First-principles data

Tc2P3 in C2/m, (100) surface plane, 10.2 Å thin film
functional: vdW-DF2
work function: 5.38 eV

MgTi2Rh3 in P4/mmm
functional: r2SCAN
length of lattice vector a: 3.113 Å
cell length c: 9.195 Å

VRuO3 in P-1, (010) surface plane, 16.9 Å thin film
functional: PBEsol
remark: doubtful
surface energy per unit area: 1.39 J m-2

Ga3Al5As8 in Pmm2, Hg_Ga (site 1 of 2), 1/6 substitution
functional: HSE06
theoretical largest gap near EF: 1.504 eV
theoretical HOMO-LUMO energy gap ΔEHL: 0.000 eV